{"formula": "SrHfO3/KNbO3 on NdScO3(001)", "xc": "a dielectric-dependent hybrid+SOC", "remark": "this method failed a lab check: barrier for electrons", "barrier height for electrons going from SrHfO3 to KNbO3 [eV]": -2.961}
{"formula": "AlSb0.6875As0.3125/GaSb0.25As0.75 heterostructure, coherently strained to (001)-oriented InP", "xc": "HSE06+SOC", "barrier height for electrons going from AlSb0.6875As0.3125 to GaSb0.25As0.75 [eV]": -0.579, "barrier height for holes going from AlSb0.6875As0.3125 to GaSb0.25As0.75 [eV]": -0.145, "calculated band gap Eg of AlSb0.6875As0.3125 [eV]": 1.324, "calculated band gap Eg of GaSb0.25As0.75 [eV]": 0.600}
{"formula": "In0.125Al0.25Ga0.625Sb/In0.75Al0.25As0.75Sb0.25 heterostructure, coherently strained to (001)-oriented InAs", "xc": "HSE06+SOC", "barrier height for electrons going from In0.125Al0.25Ga0.625Sb to In0.75Al0.25As0.75Sb0.25 [eV]": -0.745, "barrier height for holes going from In0.125Al0.25Ga0.625Sb to In0.75Al0.25As0.75Sb0.25 [eV]": 0.460, "calculated band gap Eg of In0.125Al0.25Ga0.625Sb [eV]": 0.838, "calculated band gap Eg of In0.75Al0.25As0.75Sb0.25 [eV]": 0.554}
{"formula": "Ga0.0625In0.9375As/gallium antimonide heterostructure, coherently strained to (001)-oriented GaSb", "xc": "HSE06+SOC", "barrier height for electrons going from Ga0.0625In0.9375As to GaSb [eV]": 0.885, "barrier height for holes going from Ga0.0625In0.9375As to GaSb [eV]": -0.537, "calculated band gap Eg of Ga0.0625In0.9375As [eV]": 0.241, "calculated band gap Eg of GaSb [eV]": 0.589}
{"formula": "Al0.625Ga0.375P/Al0.5Ga0.5P on GaP(110)", "xc": "HSE06+SOC", "barrier height for electrons going from Al0.625Ga0.375P to Al0.5Ga0.5P [eV]": 0.066, "barrier height for holes going from Al0.625Ga0.375P to Al0.5Ga0.5P [eV]": -0.065, "calculated band gap Eg of Al0.625Ga0.375P [eV]": 2.199, "calculated band gap Eg of Al0.5Ga0.5P [eV]": 2.200}
{"formula": "barium titanate/Y0.5La0.5ScO3 heterostructure, coherently strained to (001)-oriented SrTiO3", "xc": "a dielectric-dependent hybrid+SOC", "remark": "this method failed a lab check: barrier for electrons", "barrier height for electrons going from BaTiO3 to Y0.5La0.5ScO3 [eV]": 3.069}
{"formula": "Ga0.25Al0.75Sb/Zn0.9375Mg0.0625Se0.1875Te0.8125 heterostructure, coherently strained to (110)-oriented GaSb", "xc": "HSE06+SOC", "remark": "this method failed a lab check: barrier for electrons", "barrier height for electrons going from Ga0.25Al0.75Sb to Zn0.9375Mg0.0625Se0.1875Te0.8125 [eV]": -0.241}
{"formula": "LaSc0.25Al0.75O3/sodium tantalate heterostructure, coherently strained to (001)-oriented SrTiO3", "xc": "a dielectric-dependent hybrid+SOC", "remark": "this method failed a lab check: barrier for electrons", "barrier height for electrons going from LaSc0.25Al0.75O3 to NaTaO3 [eV]": -1.932}
{"formula": "Al0.75In0.25P/gallium phosphide heterostructure, coherently strained to (001)-oriented GaP", "xc": "HSE06+SOC", "barrier height for electrons going from Al0.75In0.25P to GaP [eV]": 0.490, "barrier height for holes going from Al0.75In0.25P to GaP [eV]": -0.289, "calculated band gap Eg of Al0.75In0.25P [eV]": 2.017, "calculated band gap Eg of GaP [eV]": 2.218}
{"formula": "strontium titanate/potassium tantalate heterostructure, coherently strained to (001)-oriented KTaO3", "xc": "a dielectric-dependent hybrid+SOC", "remark": "this method failed a lab check: barrier for electrons", "barrier height for electrons going from SrTiO3 to KTaO3 [eV]": 0.002}
{"formula": "GaSb0.1875As0.8125/gallium arsenide heterostructure, coherently strained to (001)-oriented GaAs", "xc": "HSE06+SOC", "barrier height for electrons going from GaSb0.1875As0.8125 to GaAs [eV]": 0.010, "barrier height for holes going from GaSb0.1875As0.8125 to GaAs [eV]": 0.305, "calculated band gap Eg of GaSb0.1875As0.8125 [eV]": 0.989, "calculated band gap Eg of GaAs [eV]": 1.304}
{"formula": "GaAs0.25P0.75/Al0.125Ga0.875As0.5P0.5 on GaAs0.25P0.75(110)", "xc": "HSE06+SOC", "barrier height for electrons going from GaAs0.25P0.75 to Al0.125Ga0.875As0.5P0.5 [eV]": -0.082, "barrier height for holes going from GaAs0.25P0.75 to Al0.125Ga0.875As0.5P0.5 [eV]": -0.119, "calculated band gap Eg of GaAs0.25P0.75 [eV]": 2.094, "calculated band gap Eg of Al0.125Ga0.875As0.5P0.5 [eV]": 1.892}
{"formula": "InAs/In0.5625Al0.4375P0.375Sb0.625 on GaSb(001)", "xc": "HSE06+SOC", "barrier height for electrons going from InAs to In0.5625Al0.4375P0.375Sb0.625 [eV]": 1.060, "barrier height for holes going from InAs to In0.5625Al0.4375P0.375Sb0.625 [eV]": -0.188, "calculated band gap Eg of InAs [eV]": 0.263, "calculated band gap Eg of In0.5625Al0.4375P0.375Sb0.625 [eV]": 1.134}
{"formula": "GaP0.6875Sb0.3125/In0.0625Al0.25Ga0.6875As0.625P0.375 on GaAs(001)", "xc": "HSE06+SOC", "barrier height for electrons going from GaP0.6875Sb0.3125 to In0.0625Al0.25Ga0.6875As0.625P0.375 [eV]": -0.011, "barrier height for holes going from GaP0.6875Sb0.3125 to In0.0625Al0.25Ga0.6875As0.625P0.375 [eV]": 0.425, "calculated band gap Eg of GaP0.6875Sb0.3125 [eV]": 1.456, "calculated band gap Eg of In0.0625Al0.25Ga0.6875As0.625P0.375 [eV]": 1.870}
{"formula": "Ge0.3125Si0.6875/Ge0.53125Si0.46875 heterostructure, coherently strained to (001)-oriented Si", "xc": "HSE06+SOC", "barrier height for electrons going from Ge0.3125Si0.6875 to Ge0.53125Si0.46875 [eV]": 0.087, "barrier height for holes going from Ge0.3125Si0.6875 to Ge0.53125Si0.46875 [eV]": -0.225, "calculated band gap Eg of Ge0.3125Si0.6875 [eV]": 0.896, "calculated band gap Eg of Ge0.53125Si0.46875 [eV]": 0.758}
{"formula": "β-In0.5Al0.5GaO3/β-Ga1.75Al0.25O3 heterostructure, coherently strained to (010)-oriented β-Ga2O3", "xc": "a dielectric-dependent hybrid+SOC", "barrier height for electrons going from β-In0.5Al0.5GaO3 to β-Ga1.75Al0.25O3 [eV]": 0.371, "calculated band gap Eg of β-In0.5Al0.5GaO3 [eV]": 4.691, "calculated band gap Eg of β-Ga1.75Al0.25O3 [eV]": 5.240}
{"formula": "Ga0.625Al0.375P/Ga0.375Al0.625P heterostructure, coherently strained to (001)-oriented Ga0.375Al0.625P", "xc": "HSE06+SOC", "barrier height for electrons going from Ga0.625Al0.375P to Ga0.375Al0.625P [eV]": -0.138, "barrier height for holes going from Ga0.625Al0.375P to Ga0.375Al0.625P [eV]": 0.155, "calculated band gap Eg of Ga0.625Al0.375P [eV]": 2.221, "calculated band gap Eg of Ga0.375Al0.625P [eV]": 2.238}
{"formula": "germanium/ZnTe0.3125S0.6875 heterostructure, coherently strained to (110)-oriented Ge", "xc": "HSE06+SOC", "remark": "this method failed a lab check: barrier for electrons", "barrier height for electrons going from Ge to ZnTe0.3125S0.6875 [eV]": 0.068}
{"formula": "gallium arsenide/Mg0.3125Zn0.6875Se heterostructure, coherently strained to (110)-oriented GaAs", "xc": "HSE06+SOC", "remark": "this method failed a lab check: barrier for electrons", "barrier height for electrons going from GaAs to Mg0.3125Zn0.6875Se [eV]": 0.124}
{"formula": "β-In0.25Al0.75GaO3/β-Al1.5In0.25Ga0.25O3 heterostructure, coherently strained to (−201)-oriented β-Ga2O3", "xc": "a dielectric-dependent hybrid+SOC", "barrier height for electrons going from β-In0.25Al0.75GaO3 to β-Al1.5In0.25Ga0.25O3 [eV]": 0.488, "calculated band gap Eg of β-In0.25Al0.75GaO3 [eV]": 5.527, "calculated band gap Eg of β-Al1.5In0.25Ga0.25O3 [eV]": 6.254}
{"formula": "gallium arsenide/In0.375Ga0.625As0.3125P0.6875 heterostructure, coherently strained to (001)-oriented GaAs", "xc": "HSE06+SOC", "barrier height for electrons going from GaAs to In0.375Ga0.625As0.3125P0.6875 [eV]": 0.048, "barrier height for holes going from GaAs to In0.375Ga0.625As0.3125P0.6875 [eV]": 0.258, "calculated band gap Eg of GaAs [eV]": 1.304, "calculated band gap Eg of In0.375Ga0.625As0.3125P0.6875 [eV]": 1.611}
{"formula": "LaIn0.25Sc0.75O3/lanthanum scandate heterostructure, coherently strained to (001)-oriented GdScO3", "xc": "a dielectric-dependent hybrid+SOC", "remark": "this method failed a lab check: barrier for electrons", "barrier height for electrons going from LaIn0.25Sc0.75O3 to LaScO3 [eV]": -0.319}
{"formula": "Al0.6875Ga0.3125As0.75Sb0.25/In0.25Ga0.75As0.625Sb0.375 heterostructure, coherently strained to (001)-oriented InP", "xc": "HSE06+SOC", "barrier height for electrons going from Al0.6875Ga0.3125As0.75Sb0.25 to In0.25Ga0.75As0.625Sb0.375 [eV]": -0.566, "barrier height for holes going from Al0.6875Ga0.3125As0.75Sb0.25 to In0.25Ga0.75As0.625Sb0.375 [eV]": -0.435, "calculated band gap Eg of Al0.6875Ga0.3125As0.75Sb0.25 [eV]": 1.497, "calculated band gap Eg of In0.25Ga0.75As0.625Sb0.375 [eV]": 0.496}
{"formula": "In0.875Ga0.125Sb/Zn0.125Mg0.875Te on In0.875Ga0.125Sb(110)", "xc": "HSE06+SOC", "remark": "a layer has next to no gap; this method failed a lab check: barrier for electrons", "barrier height for electrons going from In0.875Ga0.125Sb to Zn0.125Mg0.875Te [eV]": 1.272}
{"formula": "NaNbO3/KTaO3 on NaNbO3(001)", "xc": "a dielectric-dependent hybrid+SOC", "remark": "this method failed a lab check: barrier for electrons", "barrier height for electrons going from NaNbO3 to KTaO3 [eV]": 0.280}
{"formula": "yttrium scandate/strontium stannate heterostructure, coherently strained to (001)-oriented KNbO3", "xc": "a dielectric-dependent hybrid+SOC", "remark": "this method failed a lab check: barrier for electrons", "barrier height for electrons going from YScO3 to SrSnO3 [eV]": -2.788}
{"formula": "germanium/silicon heterostructure, coherently strained to (001)-oriented Ge", "xc": "HSE06+SOC", "barrier height for electrons going from Ge to Si [eV]": -0.769, "barrier height for holes going from Ge to Si [eV]": 0.522, "calculated band gap Eg of Ge [eV]": 0.716, "calculated band gap Eg of Si [eV]": 0.469, "experiment": "the interface of Si with Ge: conduction band offset 0.24 eV (in size, 298 K, n-Ge on p-Si heterojunction, capacitance-voltage), valence band offset 0.22 eV (Ge's edge is the higher, (100) face, pseudomorphic, strained Si on Ge substrate, X-ray photoelectron spectroscopy)"}
{"formula": "indium phosphide/Al0.8125In0.1875As heterostructure, coherently strained to (110)-oriented InP", "xc": "HSE06+SOC", "barrier height for electrons going from InP to Al0.8125In0.1875As [eV]": 0.521, "barrier height for holes going from InP to Al0.8125In0.1875As [eV]": -0.121, "calculated band gap Eg of InP [eV]": 1.384, "calculated band gap Eg of Al0.8125In0.1875As [eV]": 1.784}
{"formula": "AlP0.6875As0.3125/gallium arsenide heterostructure, coherently strained to (001)-oriented GaAs", "xc": "HSE06+SOC", "barrier height for electrons going from AlP0.6875As0.3125 to GaAs [eV]": 0.220, "barrier height for holes going from AlP0.6875As0.3125 to GaAs [eV]": -0.796, "calculated band gap Eg of AlP0.6875As0.3125 [eV]": 1.880, "calculated band gap Eg of GaAs [eV]": 1.304}
{"formula": "magnesium sulfide/Ga0.8125In0.1875As heterostructure, coherently strained to (110)-oriented MgS", "xc": "HSE06+SOC", "remark": "this method failed a lab check: barrier for electrons", "barrier height for electrons going from MgS to Ga0.8125In0.1875As [eV]": -0.710}
{"formula": "Ga0.1875In0.8125As/indium phosphide heterostructure, coherently strained to (001)-oriented InP", "xc": "HSE06+SOC", "barrier height for electrons going from Ga0.1875In0.8125As to InP [eV]": 0.429, "barrier height for holes going from Ga0.1875In0.8125As to InP [eV]": 0.534, "calculated band gap Eg of Ga0.1875In0.8125As [eV]": 0.421, "calculated band gap Eg of InP [eV]": 1.384}
{"formula": "β-Ga1.75In0.25O3/β-Al0.5In0.25Ga1.25O3 heterostructure, coherently strained to (010)-oriented β-Al0.5In0.25Ga1.25O3", "xc": "a dielectric-dependent hybrid+SOC", "barrier height for electrons going from β-Ga1.75In0.25O3 to β-Al0.5In0.25Ga1.25O3 [eV]": 0.440, "calculated band gap Eg of β-Ga1.75In0.25O3 [eV]": 4.817, "calculated band gap Eg of β-Al0.5In0.25Ga1.25O3 [eV]": 5.135}